Simulation summary

Calculations on the etch step (*O)2SiF2 + HCOOH(g) → (*O)SiF2(OCHO) + *OH (HCOOH breaking the Si-O back bond; once the site has reacted with 1 HF) on low-cristobalite SiO2(101) carrying 4.9 single silanol (≡Si–OH) sites per nm² (1.63 nm² cell) with HSE06-D3(BJ)//r2SCAN+rVV10 yield a calculated electronic gap of the starting thin slab model, counting surface states of 7.72 eV, an E_HOMO − E_vac of the slab before reaction of -9.16 eV, a lowest unoccupied level of the slab relative to the vacuum level before reaction of -1.44 eV and a calculated post-reaction thin-slab bandgap (products adsorbed, surface states included) of 7.22 eV. Calculations on the etch step (*Si)2(*SiF)Si• + NF3(g) → (*Si)2(*SiF)SiF + NF2(g) (the dangling bond taking F from NF3) on fluorine-passivated Si(100)-2×1 surface with one fluorine atom on each dimer atom (1.18 nm² cell) with HSE06-D3(BJ)//r2SCAN+rVV10 (remark: its k-points omit Γ, so the gap may be too wide) yield a calculated electronic gap of the starting thin slab model, counting surface states of 1.44 eV, an E_HOMO − E_vac of the slab before reaction of -6.73 eV, a lowest unoccupied level of the slab relative to the vacuum level before reaction of -5.29 eV, a calculated transition-state bandgap of the thin slab with surface states of 1.27 eV, a calculated electronic gap of the thin product slab (surface states included, no gas-phase products present) of 1.88 eV and a highest occupied energy level of the slab relative to vacuum after the reaction step and removal of any gaseous product of -7.14 eV.